DFT-r2SCAN gives cubic Mn2FeGe (F-43m, cubic) a magnetic moment of 2.04 μB/atom.
DFT-HSE06 predicts that orthorhombic Cu2MnGeS2Te2 (Fmm2, orthorhombic) has a magnetic moment of 0.62 μB/atom.